| Compound | Theory | Areal binding energy [meV/Å^2] | Vertical distance between the layers [angstrom] | Interlayer dipole step [eV] |
|---|---|---|---|---|
| WSi2N4 on phosphorene | r²SCAN+rVV10 | 19.3 | 3.44 | -0.168 |
| bilayer with PtSeS on top of SnS | r²SCAN+rVV10 | 21.0 | 3.13 | 0.543 |
| bilayer with WTeSe on top of ZrNBr | r²SCAN+rVV10 | 15.3 | 3.55 | 0.0773 |
| bilayer with HfSeS on top of BiITe | r²SCAN+rVV10 | 12.3 | 3.52 | 0.0522 |
| bilayer with ScOBr on top of MoSSe | r²SCAN+rVV10 | 12.3 | 3.56 | -0.0594 |
| PtSSe on ZrS2 | r²SCAN+rVV10 | 14.6 | 3.37 | -0.111 |
| bilayer with ZrNI on top of W₀.₂₅Mo₀.₇₅S₂ | r²SCAN+rVV10 | 16.6 | 3.56 | -0.110 |
| bilayer with SnO on top of BiITe | r²SCAN+rVV10 | 10.7 | 3.89 | -0.0434 |
| bilayer with MoSe₂ on top of HfNCl | r²SCAN+rVV10 | 14.5 | 3.44 | 0.108 |
| bilayer with Bi₂Te₂Se on top of phosphorene | r²SCAN+rVV10 | 16.9 | 3.53 | -0.0541 |
| bilayer with GeI₂ on top of PtSTe | r²SCAN+rVV10 | 11.9 | 3.86 | -0.0355 |
| bilayer with ZrS₂ on top of ZrSeS | r²SCAN+rVV10 | 13.5 | 3.30 | 0.00902 |